Calculated properties

Ca3PdSn3Ge2 (P-62m) by DFT-r2SCAN -> mean Bader basin volume (Ca) 14.5 Å³, mean Bader basin volume (Pd) 23.3 Å³, mean Bader basin volume (Sn) 28.0 Å³, mean Bader basin volume (Ge) 31.3 Å³
Y2Pd4ZnGe3 (P-4m2) by DFT-r2SCAN -> mean Bader basin volume (Y) 16.0 Å³, mean Bader basin volume (Pd) 20.5 Å³, mean Bader basin volume (Zn) 14.2 Å³, mean Bader basin volume (Ge) 17.8 Å³
Sr8Au2In (C2/m) by DFT-r2SCAN -> mean Bader basin volume (Sr) 29.2 Å³, mean Bader basin volume (Au) 61.9 Å³, mean Bader basin volume (In) 79.0 Å³
NaUO2F2 (P21/c) by r²SCAN+U -> mean Bader basin volume (Na) 8.5 Å³, mean Bader basin volume (U) 15.6 Å³, mean Bader basin volume (O) 16.3 Å³, mean Bader basin volume (F) 16.9 Å³